First-principles data

When the bismuth cobalt platinum oxide BiCoPtO6 (space group No. 163) is calculated with r2SCAN+U, the colour CIELAB (L*) is 47, the colour CIELAB (a*) is 0.00, the colour CIELAB (b*) is -10 and the colour CIELAB (C*) is 10.
When Se3Si2TeY6 (space group No. 12) is calculated with hybrid DFT (HSE06), the computed band gap is 0.00 eV.
When intermetallic La4AgZn (space group No. 123) is calculated with DFT (r2SCAN), the site moments (Ag) is -0.03 μB and the site moments (Zn) is -0.07 μB.
We ran DFT (r2SCAN) on the barium rhodium germanide BaRh3Ge2 (space group No. 74) and found that its states at the Fermi level is 0.31 per eV per atom.